Formula  Case  Method  Remark  Result
layered hexagonal AlN alloyed with B (4.17% of the cation sublattice), flat layers imposed  Al46B2N48 SQS supercell, one configuration, coherent with wurtzite (0001) at -1% biaxial strain  r²SCAN  not checked against measurements  lattice parameter a 3.055 Å; lattice constant c 4.584 Å
MoF5_ads + AlH2_ads → MoF4_ads + AlH2F_ads over Mo(110)  -  rev-vdW-DF2  -  Mo–F distance in the transition state, breaking bond 2.05 Å; F···Al distance in the TS geometry (bond making) 2.91 Å; abs(ν_imag) at the TS, rigid slab 34 cm⁻¹; q_ads(TS), net Bader charge -1.69 e; zero-point energy correction to the forward activation energy 0.00 eV